r2SCAN+rVV10 with HSE06 band edges predicts that interstitial N in 2H-WSe2 (P63/mmc) (remark: not converged with the cell's size; a lower state may be missing) has an ε(0/1+) − Ev of 0.13 eV and a donor ionization energy (0/1+) of 1.38 eV.